A Zn atom (bonded to 3 O; to 4 O without the defect; 2.39 Å from the defect) at an O vacancy holding one H (charge -1; as H on metal; the missing O was bonded to 2 Ga and 1 Zn; nearest metals Ga at 1.8 Å, Ga at 1.9 Å, Zn at 2.4 Å, Zn at 3.1 Å and Zn at 3.3 Å) in underdense amorphous InGaZnO4 of density 5.24 g/cm³ was studied in LAK on r²SCAN geometries (remark: such values missed their lab check; a learned potential made the glass; metals trap two of the electrons, and in HSE06 such forms are almost never as stable as charge +1), where its quadrupole coupling C_Q of ⁶⁷Zn equals 55.3 MHz.
The reaction Si-H* + B2H6 → Si-B2H5* + H2 (ligand exchange on a hydrogen-ended surface) on Si(100)-(2×1), with one H on each dimer atom (1.18 nm² cell) was studied in ωB97M-V//r²SCAN+rVV10 with a CCSD(T) cluster correction (remark: not checked against measurements; other bonds change too), where its activation barrier (from the adsorbed state) equals 1.56 eV, its transition-state energy (relative to the separated reactants) equals 1.30 eV, its reverse barrier (from the adsorbed products) equals 1.36 eV and its overall barrier (largest rise from any state to a later one, desorption included) equals 1.60 eV.
Within optB88-vdW//PBE0-D3(BJ), the gas-phase reaction Hacac → CH3CCC(CH3)O + H2O (Hacac: acetylacetone (enol)) (remark: the same calculation in ωB97M-V missed its lab check on main-group barriers) is found to have an activation enthalpy at 298 K (one step) of 356.4 kJ/mol.
Within scalar-relativistic LDA, an isolated pair of neutral Be and Cu atoms (lowest electronic state found, head-on collision, by centre-of-mass energy) (remark: not checked against measurements) is found to have a distance of closest approach (at 1 eV) of 1.405 Å, a distance of closest approach (at 3 eV) of 1.302 Å, a distance of closest approach (at 10 eV) of 1.104 Å, a distance of closest approach (at 30 eV) of 0.885 Å, a distance of closest approach (at 100 eV) of 0.661 Å and a distance of closest approach (at 300 eV) of 0.4724 Å.
Sb_2 cluster supported on a WS2 monolayer (most stable cluster geometry obtained, surface reaction not included) was studied in r²SCAN+rVV10 (remark: this method missed its lab check), where its binding energy per atom against isolated adatoms (positive if bound) equals 1.34 eV, its energy to detach one atom as an isolated adatom equals 2.68 eV and its binding energy per atom against free atoms (positive if bound) equals 1.58 eV.
Within a mean-field microkinetic model on optB88-vdW//rev-vdW-DF2 (worse than guessing on published processes), thermal ALD of Mo on Mo(110) from Mo(PF3)6, then CH3CH2I, then H2 (doses: 10 Pa for 2 s then 100 Pa for 10 s then 100 Pa for 10 s, with 5 s purges) (remark: this model missed its lab check; no growth of Mo, with solid MoC favoured; that may be false, as this functional puts deposition too far uphill) is found to have a net Mo growth per cycle (100 °C) of 0.00 atoms/nm² and a net Mo growth per cycle (200 °C) of 0.00 atoms/nm².
an additional lithium atom in the amorphous Y2Si2O7 matrix (charge: +1, configurational average over supercells) was studied in r2SCAN (remark: not checked against measurements; a learned potential made the glass), where its barrier to migrate 10 Å from its lowest site equals 1.51 eV.
a free pair of neutral boron and chlorine atoms (lowest-energy state found, classical scattering from the repulsive branch, Cl incident on B at rest, as a function of laboratory energy) was studied in scalar-relativistic r²SCAN (remark: not checked against measurements), where its nuclear stopping cross section (at 428 eV) equals 301 eV Å², its nuclear stopping cross section (at 1284 eV) equals 441 eV Å², its nuclear stopping cross section (at 4279 eV) equals 580 eV Å² and its nuclear stopping cross section (at 12838 eV) equals 631 eV Å².